Relaxed structures from a DFT study of an ordered alloy with Sb on 1 of 16 Si sites in Si (Fd-3m); neutral Si15Sb cell of symmetry F-43m, in shear on (111) along [11-2]

They can include metastable forms, forms that only their symmetry keeps from distorting, and reference structures, such as a clean host or a free molecule. Many lattices were held, and may come from another functional.

The crystal with its guest (Si15Sb), relaxed in r2SCAN with the lattice free:
{"group": "F-43m", "cell": {"a": 10.991}, "sites": [["Sb", "4c", 0.25, 0.25, 0.25], ["Si", "4d", 0.25, 0.25, 0.75], ["Si", "16e", 0.1156, 0.1156, 0.3844], ["Si", "16e", 0.1256, 0.1256, 0.8744], ["Si", "24f", 0, 0, 0.2478]]}
